At the ωB97M-V/SMD//B3LYP-D4 level, the first intermediate in the aqueous cleavage of the Si-O bond of Si(OH)3-OSn(OH)3 (a cluster model of a silicate of Sn) by HF with H3O⁺ (3 further explicit waters, etchant at 1 mol/L, its parts already together, associative path; at this point: adduct) shows a Wiberg bond order (WBO) of the silicon–oxygen bond to the leaving group of 0.59, a q_IAO(central Si) of 1.90 e, a net atomic charge of the leaving O from IAO population analysis of -1.02 e and a Wiberg bond order of the new Si–F bond of 0.48.

According to transition-state theory on r2SCAN+rVV10, tricarbonyl(trimethylenemethane)ruthenium adsorbed on a full inhibitor layer of butanethiol (bound by BuSH + OH* → C4H9S* + H2O; 3.3 per nm²), less one molecule per cell, on a-HfO2 slab with 6.7 surface OH per nm² (1.19 nm² surface unit cell) (remark: not checked against measurements; one patch of a glass that a learned potential made; with estimated vibrations) has a log10 of the pre-exponential for desorption of the adsorbed molecule without reaction, in s⁻¹, at 250 °C of 17.6.

According to r2SCAN ΔSCF on r2SCAN+rVV10 geometries, a surface Ti atom (bonded to 8 Si, and to Br of the adsorbate; 0.1 Å above the adsorbate-free surface's top heavy atom) beside reacted HBr (split into Br (on Ti) and H (on Si and Ti)) on bare C54-TiSi2(001) (coverage 0.64 per nm²) (remark: its lab check passed, but had no case like this; the thin slab distorts; the surface is metastable, as it has a lower form; its calibration, in a metal, may not carry over; other products may be lower) has a Ti 2p3/2 core-electron binding energy (CEBE) from E_F on a scale anchored to one measured line of 454.23 eV.

At the ωB97M-V//r2SCAN+rVV10 level, the reaction [C4H9O3P]H* + HfCl4 → [C4H9O3P]HfCl3* + HCl at a full inhibitor layer of butylphosphonic acid (bound by BuPO3H2 + OH* → PC4H10O3* + H2O; 4.7 per nm²), less one molecule per cell, on a-Ta2O5 slab with 4.7 surface OH per nm² (1.27 nm² surface unit cell) (remark: not checked against measurements; from a constrained structure, not a true saddle; one patch of a glass that a learned potential made; the products lie above the transition state; the reference layer relaxed to a lower form; the slab has a lower form) shows an energy of the transition state with respect to the separated reactants of -1.18 eV.

At the r2SCAN+rVV10//rev-vdW-DF2 level, the reaction Mo(NH2)(Cp)* → Mo(Cp)* + NH2* on Mo/N-terminated β-Mo2N(001) (remark: this method puts whole depositions too far uphill) shows a reaction energy relative to isolated adsorbed species, without coadsorbate interactions of 0.44 eV.

According to r2SCAN+rVV10, NaTaO3 (perovskite) (epitaxial (001) film, +1% in-plane biaxial strain, P21/m symmetry, axes a_pc ≤ b_pc) (remark: not checked against measurements) has a lattice parameter a of 3.906 Å, a lattice parameter b of 3.906 Å, a lattice constant c of 3.855 Å, a V/Z of 58.81 Å3, a ⟨B–X–B⟩ angle (B = octahedral cation, X = bridging anion) of 157.1 degrees and a largest absolute difference between a cell angle and 90° of 0.6 degrees.

According to r2SCAN+rVV10, the reaction C3H8(g) → CH(CH3)2* + H* (dissociative adsorption) at two neighbouring top atoms (bare C and bare C) on 4H-polytype SiC(000-1) otherwise covered by H (surface cell area 0.98 nm²) (remark: not checked against measurements) has an E_ads of the unreacted molecule (negative = bound) of -0.32 eV and an E_rxn (product vs. separated reactants) of -2.92 eV.

According to TASK on r2SCAN geometries, the inversion domain boundary of the type IDB* on (10-10) in InP (P63mc) (repeated every 29 Å) (remark: not checked against measurements; a shift away from the gap comes only from the repetition) has a calculated band-gap shrinkage of -0.031 eV, a valence band maximum relative to that of the perfect crystal of -0.005 eV and a conduction band offset relative to the perfect crystal (positive upward) of 0.026 eV.